First-principles data

Crystal; Space group; Theory; Remark; Average volume per atom [Å³/atom]
GeMn4Sn3Sr4; I4mm; r2SCAN; "not the ground state; doubtful"; 27.7
CaF6InV; P312; PBEsol; -; 17.4